{"formula": "HfPd4Al5", "sg": "P4/mmm, #123", "xc": "r²SCAN", "minimum Pd–Al interatomic distance [Å]": 2.64, "minimum Hf–Al interatomic distance [Å]": 2.95}
{"formula": "La8CoRhPt2", "sg": "P2/m, #10", "xc": "r²SCAN", "minimum La–Co interatomic distance [Å]": 2.74, "minimum La–Rh interatomic distance [Å]": 2.86, "minimum La–Pt interatomic distance [Å]": 2.87}
{"formula": "CaGeO3", "sg": "P-1, #2", "xc": "r²SCAN", "minimum Ge–O interatomic distance [Å]": 1.71, "minimum Ca–O interatomic distance [Å]": 2.25}
{"formula": "Ti6CO3N2", "sg": "C2/m, #12", "xc": "r²SCAN", "minimum Ti–C interatomic distance [Å]": 2.06, "minimum Ti–N interatomic distance [Å]": 2.06, "minimum Ti–O interatomic distance [Å]": 2.21}
{"formula": "Ba6AsP3", "sg": "R3, #146", "xc": "r2SCAN+rVV10", "minimum Ba–P interatomic distance [Å]": 3.17, "minimum Ba–As interatomic distance [Å]": 3.23}
{"formula": "MgCo6Zn6", "sg": "Immm, #71", "xc": "r²SCAN", "nearest-neighbour Co–Co distance [Å]": 2.42, "minimum Co–Zn interatomic distance [Å]": 2.49, "minimum Mg–Zn interatomic distance [Å]": 2.76}
{"formula": "PdP2O6", "sg": "C2/c, #15", "xc": "r²SCAN", "minimum P–O interatomic distance [Å]": 1.49, "minimum Pd–O interatomic distance [Å]": 2.00}
{"formula": "La2Pd4AuGe3", "sg": "P-4m2, #115", "xc": "r²SCAN", "minimum Pd–Ge interatomic distance [Å]": 2.43, "minimum Pd–Au interatomic distance [Å]": 2.65, "minimum La–Pd interatomic distance [Å]": 3.27}
{"formula": "PaBr11", "sg": "P-1", "xc": "r2SCAN+rVV10", "nearest-neighbour Br–Br distance [Å]": 2.44, "minimum Pa–Br interatomic distance [Å]": 2.67}
{"formula": "Rb2CdUSe4", "sg": "P2/m, #10", "xc": "r2SCAN+rVV10", "minimum U–Se interatomic distance [Å]": 2.83, "minimum Cd–Se interatomic distance [Å]": 2.86, "minimum Rb–Se interatomic distance [Å]": 3.34}
{"formula": "C3H7NNiO7", "sg": "P2_12_12_1, #19", "xc": "r2SCAN+U+rVV10", "minimum H–O interatomic distance [Å]": 1.01, "minimum N–H interatomic distance [Å]": 1.03, "minimum H–C interatomic distance [Å]": 1.10, "minimum C–O interatomic distance [Å]": 1.25, "minimum Ni–O interatomic distance [Å]": 2.04}
{"formula": "Cu4HgF12", "sg": "Immm, #71", "xc": "r²SCAN", "minimum Cu–F interatomic distance [Å]": 1.88, "minimum Hg–F interatomic distance [Å]": 2.33}
{"formula": "Ca3CeTh2As6", "sg": "C2/m, #12", "xc": "r2SCAN+rVV10", "minimum Ce–As interatomic distance [Å]": 2.93, "minimum Th–As interatomic distance [Å]": 2.97, "minimum Ca–As interatomic distance [Å]": 3.03}
{"formula": "Mg3IrPd2", "sg": "P4/mmm", "xc": "r²SCAN", "minimum Mg–Ir interatomic distance [Å]": 2.67, "minimum Mg–Pd interatomic distance [Å]": 2.71}
{"formula": "RbInCrBr6", "sg": "P312, #149", "xc": "r2SCAN+U+rVV10", "minimum Cr–Br interatomic distance [Å]": 2.52, "minimum In–Br interatomic distance [Å]": 2.87, "minimum Rb–Br interatomic distance [Å]": 3.36}
{"formula": "CaCuGe3", "sg": "C2/m, #12", "xc": "r²SCAN", "minimum Cu–Ge interatomic distance [Å]": 2.35, "minimum Ca–Ge interatomic distance [Å]": 3.10}
{"formula": "CsEu2F8", "sg": "Cmmm, #65", "xc": "r²SCAN", "minimum Eu–F interatomic distance [Å]": 2.20, "nearest-neighbour F–F distance [Å]": 2.21, "minimum Cs–F interatomic distance [Å]": 3.10}
{"formula": "La3Au9In2", "sg": "Immm, #71", "xc": "r²SCAN", "nearest-neighbour Au–Au distance [Å]": 2.71, "minimum Au–In interatomic distance [Å]": 2.78, "minimum La–Au interatomic distance [Å]": 3.24}
{"formula": "Sc2NiPtAs2", "sg": "Pm, #6", "xc": "r²SCAN", "minimum Ni–As interatomic distance [Å]": 2.47, "minimum Sc–Ni interatomic distance [Å]": 2.52, "minimum Pt–As interatomic distance [Å]": 2.60}
{"formula": "C7H12ClNO3S", "sg": "P-1, #2", "xc": "r2SCAN+rVV10", "minimum H–O interatomic distance [Å]": 0.98, "minimum H–N interatomic distance [Å]": 1.03, "minimum C–H interatomic distance [Å]": 1.08, "minimum C–O interatomic distance [Å]": 1.22, "nearest-neighbour C–C distance [Å]": 1.38, "minimum C–S interatomic distance [Å]": 1.71}
{"formula": "Tl2Cu2MnS4", "sg": "C2/m, #12", "xc": "r²SCAN", "minimum Cu–S interatomic distance [Å]": 2.26, "minimum Mn–S interatomic distance [Å]": 2.39, "minimum Tl–S interatomic distance [Å]": 3.09}
{"formula": "Hf2ZrGeO8", "sg": "I-42m, #121", "xc": "r²SCAN", "minimum Ge–O interatomic distance [Å]": 1.77, "minimum Hf–O interatomic distance [Å]": 2.03, "minimum Zr–O interatomic distance [Å]": 2.18}
{"formula": "Rh4PtZn2Ga", "sg": "P4/mmm, #123", "xc": "r²SCAN", "minimum Rh–Ga interatomic distance [Å]": 2.56, "minimum Rh–Zn interatomic distance [Å]": 2.56, "minimum Rh–Pt interatomic distance [Å]": 2.68}
{"formula": "RbGeAt3", "sg": "P2_1/m, #11", "xc": "r2SCAN+rVV10", "minimum Ge–At interatomic distance [Å]": 2.78, "minimum Rb–At interatomic distance [Å]": 3.73}
{"formula": "Ti2Fe2Ru2GaAl", "sg": "P-4m2", "xc": "r²SCAN", "minimum Ru–Al interatomic distance [Å]": 2.58, "minimum Ti–Ru interatomic distance [Å]": 2.58, "minimum Fe–Ga interatomic distance [Å]": 2.59, "minimum Ti–Fe interatomic distance [Å]": 2.59}
{"formula": "Ca5YPt6", "sg": "Cmmm, #65", "xc": "r²SCAN", "minimum Y–Pt interatomic distance [Å]": 2.93, "minimum Ca–Pt interatomic distance [Å]": 2.95}
{"formula": "VF3", "sg": "C2/c", "xc": "r2SCAN+U", "minimum V–F interatomic distance [Å]": 1.91}
{"formula": "Ba3CaCuSi6O17", "sg": "Ama2, #40", "xc": "r²SCAN", "minimum Si–O interatomic distance [Å]": 1.57, "minimum Cu–O interatomic distance [Å]": 1.93, "minimum Ca–O interatomic distance [Å]": 2.39, "minimum Ba–O interatomic distance [Å]": 2.62}
{"formula": "MgMnAsO6", "sg": "P-31c, #163", "xc": "r2SCAN+U", "minimum As–O interatomic distance [Å]": 1.82, "minimum Mn–O interatomic distance [Å]": 1.88, "minimum Mg–O interatomic distance [Å]": 2.11}
{"formula": "Ra2La(CO3)3F", "sg": "P2_1/m, #11", "xc": "r²SCAN", "minimum C–O interatomic distance [Å]": 1.28, "minimum La–F interatomic distance [Å]": 2.44, "minimum Ra–O interatomic distance [Å]": 2.75, "minimum Ra–F interatomic distance [Å]": 2.80}
{"formula": "CrCo5", "sg": "Cm", "xc": "r²SCAN", "nearest-neighbour Co–Co distance [Å]": 2.44, "minimum Cr–Co interatomic distance [Å]": 2.46}
{"formula": "Ba2CaBiO6", "sg": "Fm-3m, #225", "xc": "r²SCAN", "minimum Bi–O interatomic distance [Å]": 2.08, "minimum Ca–O interatomic distance [Å]": 2.25, "minimum Ba–O interatomic distance [Å]": 3.06}